[LAK on r2SCAN geometries] amorphous InGaZnO4 of low density (5.24 g/cm³), O atom (bonded to 1 In and 2 Ga; 2.90 Å from the defect) at an O vacancy holding two H (charge 0; as two H on metals; the missing O was bonded to 2 Ga and 2 Zn; nearest metals Ga at 1.8 Å, Zn at 2.1 Å, Ga at 2.7 Å, Zn at 2.7 Å and Zn at 3.6 Å) (remark: such values missed their lab check; a learned potential made the glass; includes a lasting rearrangement of the glass): ¹⁷O QCC (C_Q) = 4.15 MHz
[RPBE ΔSCF on r2SCAN+rVV10 geometries] NiAl(110) (clean surface), S atom (in F3S; bonded to 3 F, and to Ni of the surface) of reacted SF6 (split into F3S (on Ni) and 3 × F (on Al)), at a coverage of 1.08/nm² (remark: its lab check passed, but had no case like this; other products may be lower): S 2p3/2 core-level binding energy relative to EF (calibrated against one experimental peak) = 167.23 eV
[a collision-limit estimate on PBE0-D3(BJ) with Lindemann falloff] gas-phase reaction NbBr3 → NbBr2 + Br (remark: not checked against measurements): log10(k_max / s⁻¹) at 300 °C in 100 Pa N2, with k_max an upper bound on the rate constant = -18.6
[rev-vdW-DF2] SiCl adsorbed on Co(0001) (remark: some starts fell apart, so it may be short-lived): shortest Si–Co bond length between adsorbate and surface = 2.22 angstrom, d_Si–Cl of the adsorbed species = 2.06 angstrom
[HSE06 on r2SCAN+rVV10 geometries] AbC/AcB structure of antiparallel (AP) bilayer SnS2, under +4% biaxial strain, stacking listed bottom to top, anions in uppercase (remark: not checked against measurements): interlayer electrostatic potential difference (top minus bottom, averaged over each layer's atoms) = 12.0 mV
[r2SCAN on HSE06 geometries] zinc blende SiC, native C interstitial, 3C polytype, charge 0, spin 1, about D2d symmetry, nucleus: Si with 4 C at 1.78 to 1.89 Å, 1.78 Å from the atom with the most spin, mean of 4 alike (remark: the isotropic part lacks core polarization): isotropic hyperfine interaction with the ²⁹Si nucleus = -49.5 MHz, ²⁹Si dipolar hyperfine coupling T (A∥ = a_iso + 2T) = -4.01 MHz
[LAK on r2SCAN geometries] amorphous In-Zn oxide (In:Zn = 1:2), In atom (neighbours O at 2.10, 2.11, 2.11, 2.12 and 2.20 Å; nearest metal Zn at 3.00 Å; 5.31 Å from the defect) at an O vacancy holding one H (charge 0; as H on metal; the missing O was bonded to 3 Zn; nearest metals Zn at 1.6 Å, Zn at 1.7 Å, Zn at 2.8 Å, Zn at 3.1 Å and In at 3.2 Å) (remark: not checked against measurements; a learned potential made the glass; the isotropic part lacks core polarization; this form is never the stable one in HSE06): a_iso(¹¹⁵In) = 32.7 MHz, A_min(¹¹⁵In) (hyperfine principal value of smallest magnitude) = 31.7 MHz, ¹¹⁵In A-tensor principal value (middle by absolute value) = 32.4 MHz, ¹¹⁵In hyperfine coupling tensor principal component (largest in magnitude) = 34.0 MHz
[r2SCAN on r2SCAN+rVV10 geometries] bare Cu(111), Si atom (bonded to H and 3 C) of intact adsorbed SiHMe3, coverage 1.14 per nm²: Bader charge on Si in the ground state = 2.72 e, q_Bader(Si) with the core hole (hole charge included) = 1.63 e, increase in the adsorbate's Bader electron population with the core hole (an overestimate of the charge transfer) = 0.44
[RPBE//rev-vdW-DF2] Al(CH3CH(CH2)CH3)I adsorbed on Al-terminated θ-CuAl2(001) (remark: the same calculation in rev-vdW-DF2 missed its lab check): E_form using solid Al and CH4, HI and H2 gases as references = 1.66 eV
[PBEsol on HSE06 geometries] bilayer of a-HfO2 on top of a-Al2O3, O vacancy (charge 0; 0.3 Å into the amorphous Al2O3 from the interface; nearest its centre are Al at 1.6 Å, Hf at 1.8 Å and Hf at 2.1 Å) in a stack (remark: atoms' shifts narrowly missed their lab check; one small model of the interface): mean initial-state O 1s core-level shift (CLS) in binding energy due to the defect for 2 atoms at 2.7 Å from its centre = 0.04 eV, defect-induced initial-state O 1s binding-energy shift for one atom 2.9 Å from the defect center (lower-valued of 2 site types at that distance) = -0.10 eV, initial-state O 1s core-level shift (CLS) in binding energy due to the defect for a single atom at 2.9 Å from its centre (higher in value of 2 inequivalent sites there) = 0.11 eV, mean initial-state O 1s core-level shift (CLS) in binding energy due to the defect for 2 atoms at 3.2 Å from its centre = -0.08 eV, initial-state Al 2p XPS shift produced by the defect at a single atomic site 3.4 Å from its center = 0.13 eV, initial-state O 1s XPS shift produced by the defect at a single atomic site 3.4 Å from its center = -0.12 eV
[DFT (PBEsol)] rutile-phase TiO2 with 1 substitutional Ge on the Ti sublattice per 8-formula-unit supercell, (110) film coherently strained to MoO2, space group Cm, axes of the ideal rutile cell with a ≤ b (remark: not checked against measurements; for one orientation of the dopants; undoped rutile TiO2 comes out much too soft; includes local shifts around the defects): mean Ti polar displacement along the a axis = 0.025 angstrom, mean polar off-centring of titanium along the b axis = 0.025 angstrom, mean Ti polar displacement along the c axis = 0.004 angstrom
[transition-state theory on rev-vdW-DF2//r2SCAN+rVV10] a-HfO2 with an OH site density of 6.7 sites/nm², reaction MoO2Cl2 → MoO2Cl* + Cl* at a full inhibitor layer of ethanol (bound by EtOH + OH* → C2H5O* + H2O; 5.9 per nm²), cell footprint 1.19 nm², gas pressure set to 10 Pa (remark: not checked against measurements; one patch of a glass that a learned potential made; the product can fall back, so it assumes a further step that takes 1 s; with estimated vibrations): log10 of the site-normalised net rate (s⁻¹) at 250 °C, parallel reactions not considered = -21.4, log10 of the site-normalised net rate (s⁻¹) at 400 °C, parallel reactions not considered = -19.7, log10 of the site-normalised net rate (s⁻¹) at 550 °C, parallel reactions not considered = -18.6